DFT results

Task: estimate the CCSD(T)//ωB97X-D3(BJ) result for the gas-phase dissociative ionization e⁻ + AlBr3(OMe2) → AlBr3 + Me2O⁺ + 2 e⁻ (remark: not checked against measurements).
Answer: 0 K thermochemical limit for the reaction 11.30 eV

Task: estimate the HSE06+rVV10 on r2SCAN+rVV10 geometries result for single Mn atom on freestanding monolayer 1H-MoTe2 with a V_Mo defect (remark: the same calculation in r2SCAN+rVV10 missed its lab check).
Answer: binding energy at the most stable site, relative to the free atom (positive = bound) 5.72 eV, energy at the penetration transition state, referenced to the free atom -1.41 eV, energy relative to an adatom on the pristine sheet at its deepest site -5.01 eV and E_TS for penetration vs. adatom on the pristine sheet -0.70 eV

Task: estimate the HSE06 on r2SCAN geometries result for an extra Ge atom in fluorosilicate glass (SiOF) with 7% F (charge +2, Fermi level at mid-gap, mean over cells' lowest sites) (remark: not checked against measurements; the glass is a bond-switching model).
Answer: solution energy relative to a free Ge atom -0.04 eV

Task: estimate the transition-state theory on PBEsol with r2SCAN+rVV10's prefactor result for a single Mo adatom on a pseudomorphic Mo monolayer on Ta(110) (remark: not checked against measurements; the added element's arrangement is assumed).
Answer: jump rate per path along the easiest diffusion direction at 25 °C 3.2 s⁻¹, jump rate per path along the easiest diffusion direction at 100 °C 710 s⁻¹, jump rate per path along the easiest diffusion direction at 250 °C 330000 s⁻¹ and jump rate per path along the easiest diffusion direction at 400 °C 1e+07 s⁻¹

Task: estimate the r2SCAN+rVV10 result for the reaction NH3(g) + H* → NH2* + H2(g) (exchange with a surface group; the two bonds swap partners) at a surface C atom at a step's edge on H-covered 4H-SiC(0001) with bilayer steps (2.62 nm² cell).
Answer: difference in zero-point energy between the separated products and the separated reactants (products minus reactants) -0.20 eV

Task: estimate the DLPNO-CCSD(T)/CBS//B3LYP-D4 plus ωB97M-V/SMD solvation result for the HF-aided breaking of the Si-Cl bond of SiCl(OH)2-Cl by H2O under aqueous conditions (3 further explicit waters, etchant at 1 mol/L, associative path) (remark: this method missed its lab check).
Answer: Gibbs free energy of activation ΔG‡ at 25 °C for the greatest climb from the reactants or any previously reached minimum 50.0 kJ/mol and log10 of the Eyring rate constant per bond (s⁻¹) at 25 °C and 1 M etchant 4.0

Task: estimate the r2SCAN with semicore states result for a Ga atom (bonded to 4 O at 1.84 to 1.90 Å) in a-In–Ga–Zn–O with cation ratio In:Ga:Zn = 1:1:4 (defect-free, quenched sample 1) (remark: such values missed their lab check; a learned potential made the glass).
Answer: C_Q(⁷¹Ga) 35.4 MHz

Q: What does r²SCAN give for an O atom (bonded to 1 Ga and 3 Zn; 3.11 Å from the defect) at an O vacancy holding one H (charge +1; as H on metal; the missing O was bonded to 4 Zn; nearest metals Zn at 1.7 Å, Zn at 2.1 Å, Zn at 2.7 Å, Zn at 2.7 Å and Ga at 3.2 Å) in amorphous gallium zinc oxide with an atomic Ga:Zn ratio of 1:5 (remark: not checked against measurements; a learned potential made the glass; without the cell's charged background, about 0.2 eV higher per unit of positive charge; with the core hole its sign may differ)?
A: The initial-state O 1s binding energy relative to the average for oxygen in the defect-free film is 0.46 eV and the defect-induced initial-state shift in the O 1s binding energy of the same atom is 0.01 eV.

Task: estimate the B2GP-PLYP-D3(BJ)//ωB97X-D3(BJ) result for the gas-phase dissociative ionization e⁻ + SiClBr2I → SiClBr2⁺ + I + 2 e⁻ (remark: not checked against measurements).
Answer: 0 K thermochemical limit for the reaction 10.64 eV

Task: estimate the transition-state theory on RPBE result for one adsorbed Ni atom at an A-type step (square, {100}-like step face) on Ni(111) (remark: the same calculation in r2SCAN+rVV10 missed its lab check on barriers).
Answer: step-down hop rate per path at 25 °C 440 s⁻¹, step-down hop rate per path at 100 °C 41000 s⁻¹, step-down hop rate per path at 250 °C 7e+06 s⁻¹ and step-down hop rate per path at 400 °C 1.2e+08 s⁻¹

Q: What does r2SCAN+rVV10//rev-vdW-DF2 give for AlHF* on Al-terminated RuAl(100) (remark: the same calculation in rev-vdW-DF2 missed its lab check)?
A: The formation energy with respect to solid Al and gas-phase HF is -2.05 eV.

Q: What does harmonic transition-state theory on RPBE//rev-vdW-DF2 give for the dissociation of adsorbed SiBr into adsorbed Br and Si on Mo(111) (remark: no saddle, as the path falls straight to the products; a reactant or product has no intact minimum)?
A: The 300 °C reverse rate constant per site at unit coverages, log10(k/s⁻¹) is 2.4.

Task: estimate the r2SCAN+rVV10 result for hydroxylated anatase TiO2(001) (4.7 terminal OH nm⁻²) after exchange of 0.8 OH nm⁻² for Cl (1.28 nm² cell) (remark: a rebuilt layer, which a real surface needn't reach).
Answer: broken back-bond count per simulation cell 1

Task: estimate the r2SCAN on r2SCAN+rVV10 geometries result for a free-standing (101) slab of tetragonal (P42/nmc) ZrO2 with 5 cation layers (indexed on a 3.6 × 3.6 × 5.2 Å cell, at +3% biaxial strain, bare) (remark: not checked against measurements; it may have no barrier to the lower form; only metastable).
Answer: surface energy σ (mean of both faces, relative to the equally strained crystal) 1.36 J/m^2, formation energy from unstrained monoclinic (P21/c) bulk 521.1 meV per cation and size of the vacuum-level shift from one face to the other 0.00 eV

Q: What does rev-vdW-DF2 give for CHC(O)CH2O* + O* -> CHC(O)CHO* + OH* on Cu (111) (remark: this method missed its lab check)?
A: The E_act vs. separately adsorbed reactants is 1.17 eV.

Task: estimate the GGA-PBEsol result for Al3Pt2 (P-3m1) (r2SCAN structure).
Answer: a-axis ρ₀λ figure of merit in the constant-mean-free-path approximation 14.3 ×10⁻¹⁶ Ω m², (ρ₀λ)_c, constant mean free path 27.6 ×10⁻¹⁶ Ω m² and ρλ (constant λ, from direction-averaged σ) 17.1 ×10⁻¹⁶ Ω m²

Task: estimate the PBE0-D3(BJ) on r2SCAN+rVV10 geometries result for the reaction Si-O + HCl → Si-Cl + H-O of one molecule with one Si-O bond in organosilicate glass (SiCOH) with one methyl group to each Si (modelled as Si22C22O33H66) (at the bond with the lowest transition state found) (remark: barely checked against measurements; the glass is a bond-switching model; probably about 0.2 eV too low, to judge by coupled cluster on molecules).
Answer: reaction barrier measured from the molecule's most stable state beside the bond 1.30 eV

Q: What does HSE06 on r2SCAN geometries give for an In atom (bonded to 5 O at 2.00 to 2.17 Å) in amorphous In-Ga-Zn oxide (In:Ga:Zn = 10:1:1) (defect-free, quenched sample 1) (remark: such values missed their lab check, which had only other elements; a learned potential made the glass; the sign means little, as η is near 1)?
A: The ¹¹⁵In nuclear quadrupole coupling constant (C_Q) is -209 MHz.

Task: estimate the B3LYP-D4/C-PCM with no outer waters result for aqueous [La(H3SiO4)(H2O)7]²⁺ (square antiprismatic, singlet, ligand bound by 1 O, protonated at O ×3; ligand, in any protonation state: silicate).
Answer: La–ligand bond length (O donor) 2.398 Å, shortest La–O(aqua) bond length 2.637 Å and longest La–O(H2O) bond 2.686 Å

Task: estimate the HSE06 (partly with r2SCAN force constants) + T-matrix and Boltzmann transport result for aluminum on the indium site in bixbyite In2O3 (S6-symmetric In site, neutral) (remark: the same calculation in r2SCAN missed its lab check).
Answer: phonon thermal conductivity at 300 K and a defect density of 1 × 10¹⁷ cm⁻³ 12.8 W/(m K), phonon thermal conductivity at 300 K and a defect density of 1 × 10¹⁸ cm⁻³ 12.7 W/(m K), lattice thermal conductivity κ_l (300 K, 1e19 defects/cm³) 12.7 W/(m K), phonon thermal conductivity at 300 K and a defect density of 1 × 10²⁰ cm⁻³ 12.1 W/(m K) and lattice thermal conductivity at 300 K for a defect concentration of 1 × 10²¹ cm⁻³ 9.30 W/(m K)

Task: estimate the transition-state theory on optB88-vdW//r2SCAN+rVV10 result for the reaction Mo(CO)6 → Mo(CO)5* + CO at a full inhibitor layer of benzenethiol (bound by PhSH + OH* → C6H5S* + H2O; 2.7 per nm²), less one molecule per cell, on a-Al2O3 with an OH site density of 7.2 sites/nm² (1.11 nm² cell, gas at 10 Pa) (remark: not checked against measurements; one patch of a glass that a learned potential made; the slab has a lower form; with estimated vibrations).
Answer: log10 of the net rate per site in s⁻¹ at 150 °C, for this reaction in the absence of competing ones -9.4, log10 of the net rate per site in s⁻¹ at 250 °C, for this reaction in the absence of competing ones -7.8 and log10 of the net rate per site in s⁻¹ at 350 °C, for this reaction in the absence of competing ones -6.6

Task: estimate the r2SCAN ΔSCF on r2SCAN+rVV10 geometries result for a surface Ga atom (bonded to 4 O, and to N of the adsorbate; 2.0 Å below the adsorbate-free surface's top heavy atom) beside intact adsorbed Sn(NMe2)4 on bare amorphous InGaZnO4 (coverage 0.86 per nm²) (remark: its lab check passed, but had no case like this; one small patch, and a learned potential made the glass).
Answer: Ga 2p3/2 CLS relative to the substrate component 0.15 eV, initial-state contribution to the Ga 2p3/2 core-level shift relative to the substrate peak 0.06 eV and screening component of the substrate-referenced gallium 2p3/2 binding-energy shift 0.09 eV

Task: estimate the PBE0-D3(BJ) result for the gas-phase reaction Rh(allyl)(CO)3 → Rh(CO)3 + allyl.
Answer: closest Rh···C distance to the leaving ligand in the undissociated reactant 2.141 Å, longest rhodium-carbon distance to the departing ligand in the reactant 2.204 Å, total Mayer-Wiberg bond order to the leaving ligand 1.13, Bader charge of the leaving ligand in the reactant -0.09 e and vertical bond dissociation energy, electronic energy only 340 kJ/mol

Task: estimate the r²SCAN result for an interstitial O2 molecule in amorphous In-Ga-Zn oxide (In:Ga:Zn = 5:1:6) (charge -2, as a peroxide ion, with O bonded to Zn at 1.97 Å, In at 2.28 Å, and O bonded to In at 2.19 Å, In at 2.27 Å) (remark: a learned potential made the glass; in a larger cell the conduction band may take its electrons).
Answer: O–O bond length 1.486 Å, wavenumber of the highest harmonic normal mode of the defect in a frozen host 853 cm⁻¹ and Bader charge averaged over those O atoms -0.71 e

Task: estimate the ωB97M-V//ωB97X-D3(BJ) result for gaseous MoHCp(CO)2.
Answer: multiplicity of the most stable spin state 1

Q: What does rev-vdW-DF2 give for the cyclo[CCHCHCHCH] surface species on ruthenium (0001)?
A: The adsorbate net charge from Bader charge analysis is -0.54 e, the Δφ on adsorption at 1.02 nm² per adsorbate is -0.64 eV and the highest harmonic vibrational frequency of the adsorbate is 3113 cm⁻¹.

Task: estimate the HISS result for an O vacancy with added N near the interface of amorphous Al2O3 on amorphous InGaZnO4 (1.5 Å into the amorphous InGaZnO4 from interface 1) (remark: one site in one model; a nearby site is lower; a lower state of another sort isn't counted; a lower structure may be missing; the passivant doesn't stay bonded at the defect; the defect moves or rebonds away from this site; its depth differs with its charge; not checked against measurements).
Answer: binding energy with respect to atomic N (positive = exothermic binding) at E_F = E_V of amorphous InGaZnO4 6.98 eV and energy required to remove the N atom to a free atom, with the Fermi level at midgap of amorphous InGaZnO4 3.43 eV

Q: What does harmonic transition-state theory on RPBE//rev-vdW-DF2 give for *BH2Cl → *BHCl + *H over Rh(211)?
A: The 300 °C reverse rate constant per site at unit coverages, log10(k/s⁻¹) is 9.7 and the reactive sticking coefficient at 300 °C (log10) is 0.0.

Task: estimate the transition-state theory with Eckart tunneling on ωB97M-V//ωB97X-D3(BJ) result for the gas-phase ligand exchange Rh(acac)3 + BH3 → RhH(acac)2 + BH2OC(CH3)(CHC(CH3)(O)) (acac: acetylacetonate) (remark: not checked against measurements; overstated, as the saddle lies below the reactants).
Answer: log10 of the reaction efficiency k/k_coll at 100 °C in the high-pressure limit -5.4, log10 of the reaction efficiency k/k_coll at 200 °C in the high-pressure limit -5.2, log10 of the reaction efficiency k/k_coll at 300 °C in the high-pressure limit -5.0 and log10 of the reaction efficiency k/k_coll at 400 °C in the high-pressure limit -4.9

Q: What does transition-state theory on ωB97M-V//r2SCAN+rVV10 give for tetrakis(ethylmethylamido)hafnium adsorbed on a full inhibitor layer of trimethoxy(propyl)silane (bound by Si(nPr)(OMe)3 + H* → SiC5H13O2* + CH4O; 2.8 per nm²), less one molecule per cell, on amorphous SiO2 with 4.1 OH per nm² (1.45 nm² cell, gas at 10 Pa) (remark: not checked against measurements; crowded by its periodic images; one patch of a glass that a learned potential made; the slab has a lower form; with estimated vibrations)?
A: The log₁₀ of the equilibrium fractional surface coverage of the undissociated molecule at 250 °C, reactions excluded is -4.5.

Q: What does ωB97M-V/SMD//B3LYP-D4 give for the aqueous cleavage of the Si-N bond of Si(NH2)2F-NH2 (a cluster model of silicon nitride) by OH⁻ (3 further explicit waters, etchant at 1 mol/L, associative path) (remark: this method missed its lab check; ωB97M-V's Si-N barriers are far below those from measured etch rates)?
A: The in vacuo electronic energy contribution to the free energy of activation at 25 °C is -25.1 kJ/mol, the continuum solvation contribution to the Gibbs energy of activation at 25 °C is 11.7 kJ/mol, the ZPE contribution to ΔG‡ at 25 °C is 17.8 kJ/mol, the finite-temperature enthalpy correction to the Gibbs free energy barrier (without ZPVE) at 25 °C is -6.7 kJ/mol and the −TΔS‡ at 25 °C is 66.1 kJ/mol.

Q: What does RPBE ΔSCF on r2SCAN+rVV10 geometries give for a surface Si atom (bonded to 4 Ti and 2 Si, and to Mg of the adsorbate; level with the adsorbate-free surface's top heavy atom; one of 2 alike) beside intact adsorbed MgCp2 on bare C54-TiSi2(001) (coverage 0.64 per nm²) (remark: its lab check passed, but had no case like this; the thin slab distorts; the surface is metastable, as it has a lower form; partly dissociated, with a bond stretched by over 18%)?
A: The Si 2p3/2 core-electron binding energy (CEBE) from E_F on a scale anchored to one measured line is 99.18 eV and the Si 2p3/2 CLS relative to the substrate component is 0.10 eV.